crystal, symmetry, system, theory, remark, result
Pd3CuO6 (palladium copper oxide), "R3, rhombohedral", "neutral missing Cu atom, 40-atom cell", HISS, -, D(E) averaged from about 0.4 eV below to about 0.4 eV above EF 0.279 states/eV per atom
YTaN2 (yttrium tantalum nitride), "R-3m, rhombohedral", "Lu substitutional on Y, 1 in 7", r2SCAN meta-GGA, -, D(E) averaged from about 0.4 eV below to about 0.4 eV above EF 0.320 states/eV per atom
Sc4SiS3, "I4/mmm, tetragonal", "Se substitutional on S (site 1 of 2), 1 in 12", r2SCAN meta-GGA, -, D(E) averaged from about 0.4 eV below to about 0.4 eV above EF 0.367 states/eV per atom
intermetallic MgV2Ga4, "I4/mmm, tetragonal", -, HSE06 hybrid DFT, -, D(E) averaged from about 0.4 eV below to about 0.4 eV above EF 0.344 states/eV per atom
Sn2Se3 (tin selenide), "R-3m, rhombohedral", "neutral missing Sn atom, 35-atom cell", GAM, -, D(E) averaged from about 0.4 eV below to about 0.4 eV above EF 0.329 states/eV per atom
intermetallic Zr2Pd9Cu, "P4/mmm, tetragonal", "Hf substitutional on Zr, 1 in 4", r2SCAN meta-GGA, -, D(E) averaged from about 0.4 eV below to about 0.4 eV above EF 0.589 states/eV per atom
YTaGe (yttrium tantalum germanide), "I4/mmm, tetragonal", "Hf substitutional on Ta, 1 in 10", r2SCAN meta-GGA, -, D(E) averaged from about 0.4 eV below to about 0.4 eV above EF 0.828 states/eV per atom
NbWCN, Cm, "neutral N vacancy (next to 1 Nb and 5 W), 24-atom cell", DFT (PBEsol), -, D(E) averaged from about 0.4 eV below to about 0.4 eV above EF 0.339 states/eV per atom
Fe6B2Si, "Immm, orthorhombic", -, HSE06 hybrid DFT, -, D(E) averaged from about 0.4 eV below to about 0.4 eV above EF 0.349 states/eV per atom; spin polarization near EF -33.51 %; largest single-site spin moment (m_max) 2.776 μ_B
ordered PtSSe0.8Te0.2, "P3m1, trigonal", -, rVV10, -, D(E) averaged from about 0.4 eV below to about 0.4 eV above EF 0.293 states/eV per atom
La2ScRh4Si3 (lanthanum scandium rhodium silicide), "C222, orthorhombic", "Cu substitutional on Rh (site 2 of 3), 1 in 12", HSE06 hybrid DFT, -, D(E) averaged from about 0.4 eV below to about 0.4 eV above EF 0.449 states/eV per atom
LaV2Si2C, "P4/mmm, tetragonal", "Al substitutional on Si, 1 in 8", HSE06 hybrid DFT, -, D(E) averaged from about 0.4 eV below to about 0.4 eV above EF 0.389 states/eV per atom
YbCuPbSe3 (ytterbium copper lead selenide), "Cmcm, orthorhombic", "neutral interstitial H, 36-atom cell", r2SCAN meta-GGA, doubtful, D(E) averaged from about 0.4 eV below to about 0.4 eV above EF 2.150 states/eV per atom
intermetallic Y4Pt4GaSn, "P4/m, tetragonal", -, TPSS, -, D(E) averaged from about 0.4 eV below to about 0.4 eV above EF 0.589 states/eV per atom
Cu2Cr3SbSe8, "R-3m, rhombohedral", -, OFR2, -, D(E) averaged from about 0.4 eV below to about 0.4 eV above EF 0.345 states/eV per atom; spin polarization near EF 22.09 %; largest single-site spin moment (m_max) 2.951 μ_B
intermetallic TiGaAl, "I4_1/amd, tetragonal", "neutral Ti on the Ga site, 24-atom cell", r2SCAN meta-GGA, -, D(E) averaged from about 0.4 eV below to about 0.4 eV above EF 0.485 states/eV per atom
intermetallic TiCuAl, "I4mm, tetragonal", "neutral missing Ti atom, 27-atom cell", vdW-DF-C09, -, D(E) averaged from about 0.4 eV below to about 0.4 eV above EF 0.733 states/eV per atom
intermetallic TiNiAg, "I4mm, tetragonal", "Al substitutional on Ni, 1 in 9", r2SCAN meta-GGA, -, D(E) averaged from about 0.4 eV below to about 0.4 eV above EF 0.539 states/eV per atom
Ti, P6/mmm, -, r²SCAN+D3(BJ)-ATM, -, D(E) averaged from about 0.4 eV below to about 0.4 eV above EF 1.014 states/eV per atom
intermetallic Pt3Cu2Al10, "C2/m, monoclinic", "neutral missing Al atom (site 2 of 5), 45-atom cell", r²SCAN+SOC, "doubtful: the k-mesh, or the interpolation on it, may be too coarse", D(E) averaged from about 0.4 eV below to about 0.4 eV above EF 0.352 states/eV per atom
intermetallic HfTiMnRu, "F-43m, cubic", -, WC, -, D(E) averaged from about 0.4 eV below to about 0.4 eV above EF 0.849 states/eV per atom; spin polarization near EF -21.78 %; largest single-site spin moment (m_max) 0.405 μ_B; MAE (positive for easy axis) 0.000 meV per atom; uniaxial magnetocrystalline anisotropy constant Ku (positive for easy axis) 0.000 MJ/m³; local orbital moment on the most magnetic species 0.019 μ_B
Ca3Ag6Sn4Si2 (calcium silver tin silicide), "C2/m, monoclinic", -, HSE06 hybrid DFT, -, D(E) averaged from about 0.4 eV below to about 0.4 eV above EF 0.286 states/eV per atom; ΔH_mix relative to CaAg2Si2 (I4/mmm) and CaAg2Sn2 (I4/mmm) 19.33 meV per atom
ScVF6, Fm-3m, -, DFT-LDA, -, D(E) averaged from about 0.4 eV below to about 0.4 eV above EF 0.488 states/eV per atom; spin polarization near EF 100 %; largest single-site spin moment (m_max) 1.962 μ_B
La2Y4Sn3N2 (lanthanum yttrium tin nitride), "I-4m2, tetragonal", -, DFT (PBEsol), -, D(E) averaged from about 0.4 eV below to about 0.4 eV above EF 0.255 states/eV per atom; ΔH_mix relative to La6Sn3N2 (I4/mmm) and Y6Sn3N2 (I4/mmm) 47.23 meV per atom